At the r2SCAN level, MgCdZnSnS4 (space group I-4) shows a m_e* of 0.54 m₀.

According to r2SCAN+rVV10, FeNiTe (space group P-3m1) has a D(E) averaged from about 0.2 eV below to about 0.2 eV above E_F of 0.576 states/eV per atom, a spin polarization ratio near the Fermi energy of -6.34 % and a maximum spin magnetic moment on a single atom of 2.906 μ_B.